Computed values

## AgBS2 (C2/c, No. 15)
r2SCAN+rVV10 results
formation energy: -0.30 eV/atom

## BaAlH5 (Pna21, No. 33)
r²SCAN results
largest shear thickness coupling k2: 6.6 %
largest clamped film e31f: 0.65 C/m²
largest harvesting figure: 3.2 GPa

## BaSm2PdO5 (P4/mbm, No. 127)
r²SCAN results
electron Frohlich coupling: 4.84
electron polaron binding: 254 meV
mean longitudinal polar phonon: 49 meV

## ZrOTe (P4/nmm, No. 129)
r2SCAN and r2SCAN+rVV10 results
static dielectric constant: 19.7